formula & system & functional & result \\
\hline
aqueous-phase [TaCl$_{2}$(OH)$_{3}$(H$_{2}$O)] & octahedral, singlet & ωB97M-V/SMD//B3LYP-D4 with no outer waters & intrinsic atomic orbital (IAO) charge of the Ta atom 1.80 e; ⟨q$_{IAO}$⟩ of the Cl ligands -0.53 e; mean q$_{IAO}$ per OH ligand -0.31 e; IAO fragment charge of coordinated H2O 0.20 e; intrinsic atomic orbital (IAO) charge of the most positive hydrogen 0.448 e \\
aqueous-phase [Ta(C$_{2}$H$_{4}$O$_{2}$)(OH)$_{3}$(H$_{2}$O)] & distorted octahedral, singlet, ligand bound by 2 alcohol O; ligand, in any protonation state: ethylene glycol & ωB97M-V/SMD//B3LYP-D4 with no outer waters & intrinsic atomic orbital (IAO) charge of the Ta atom 1.96 e; intrinsic atomic orbital charge on the ethylene glycol ligand -0.90 e; mean q$_{IAO}$ per OH ligand -0.41 e; IAO fragment charge of coordinated H2O 0.17 e; intrinsic atomic orbital (IAO) charge of the most positive hydrogen 0.437 e \\